| Crystal | Symmetry | System | Functional | E_surf [J/m2] |
|---|---|---|---|---|
| Pd2 Y1 Zr1 | Amm2, No. 38 | (111)-oriented surface | r²SCAN | 1.3 |